Computed values

Compound  Case  Functional  q_IAO(central Mo) [e]  Leaving-nitrogen IAO charge [e]
the second transition state in the aqueous cleavage of the Mo-N bond of MoO2(OH)-NHMoO2OH (a cluster model of the oxidised surface of a nitride of Mo) by HF2⁻  3 further explicit waters, etchant at 1 mol/L, a path on which the metal first binds the new group; at this point: Mo-N breaks  ωB97M-V/SMD//B3LYP-D4  1.94  -0.93